Calculated properties

Q: What does DFT (PBEsol) give for CuTiF6 (P-1) (in the unit cell of CuSnF6)?
A: The calculated VBM–CBM gap is 0.0 eV.

Task: estimate the PET-OMat-S (machine-learned potential) result for Sc2In2AlN5 (I4mm) (+0.8% uniaxial strain along [001]).
Answer: E(ε) − E(0) 0.391 meV atom⁻¹ and uniaxial normal stress (compression negative) 1.350 GPa

Q: What does PBE+D3(BJ) give for PTaF8 (Cmmm)?
A: The atomic volume is 16 A^3/atom.

Task: estimate the DFT (PBE) result for Ta2Nb3P5 (P-6m2).
Answer: E_form -1.0 eV per atom

Task: estimate the DFT (PBE) result for rutile MoO2 (uniaxially strained by +1.2% along [001]).
Answer: ⟨ε⊥⟩ -0.430 %

Q: What does MACE-MPA-0 (machine-learned potential) give for KBiZr2O6 (I-42m)?
A: The lowest zone-centre optic mode frequency (negative when imaginary) is -134.9 cm^-1.

Task: estimate the AM05 result for AgInTe2 (R3m).
Answer: DOS within ~0.2 eV of EF 0.196 states/eV per atom

Q: What does PBE+D3(BJ) give for WMo2HfTe8 (Pm)?
A: The density ρ is 8.831 g/cm³, the nearest-neighbor distance averaged over all atoms is 2.750 Å, the a-axis lattice constant is 6.504 Å, the lattice constant b is 3.472 Å, the unit cell dimension c is 13.15 Å and the cell angle beta (conventional cell) is 94.06 degrees.

Task: estimate the PET-MAD-S 1.6 (machine-learned potential) result for SrPbTi2O6 (Pmm2) (pressurized to 4 GPa).
Answer: atomic volume 12 A^3/atom

Task: estimate the PET-MAD-S 1.6 (machine-learned potential) result for Zn2InAl3O8 (R-3m) (pressurized to 4 GPa).
Answer: atomic volume 10 A^3/atom

Task: estimate the DFT (PBEsol) result for HfTiN (Cmmm).
Answer: atomic volume 14 A^3/atom

Q: What does DFT (PBEsol) give for Zn4SSe2Te (Aem2)?
A: The conduction-band effective mass is 0.09 m_e.

Task: estimate the DFT (PBEsol) result for Ga5BiAl2O12 (R3).
Answer: E_form -2.1 eV per atom

Task: estimate the DFT (LDA) result for IrSi (P213).
Answer: lowest zone-centre optic mode frequency (negative when imaginary) 119.0 cm^-1

Q: What does PBE+U give for CaMn2Ta2O9 (Cmc21)?
A: The largest atomic spin magnetic moment is 3.940 Bohr magnetons.

Q: What does DFT (PBEsol) give for Mn6PbGe (P-6m2)?
A: The DOS within ~0.2 eV of EF is 1.078 states/eV per atom, the spin polarization P close to the Fermi level is 28.67 % and the largest atomic spin magnetic moment is 1.639 Bohr magnetons.